According to PBE, Mn2AlP (space group P21) has a density of states within about 0.2 eV of the Fermi energy of 0.557 states/eV per atom, a spin polarization P close to the Fermi level of -35.32 % and a highest spin moment of any atom of 1.239 Bohr magnetons. According to optB86b-vdW, MgTaNbO6 (space group P-421m) has an orientationally averaged effective hole mass (harmonic average) of 2.075 mₑ. At the revTPSS level, Ruddlesden-Popper Sr2ZrO4 (space group I4/mmm) (+1.6% biaxial strain in the (001) plane) shows an orientationally averaged effective hole mass (harmonic average) of 1.499 mₑ, an elastic strain energy of 5.719 meV/atom and a half-trace of the in-plane stress tensor (compression negative) of 3.745 GPa. At the PBEsol level, sodium bismuth disulfide (space group P4/mmm) (P = 2 GPa) shows an atomic volume of 22 A^3/atom.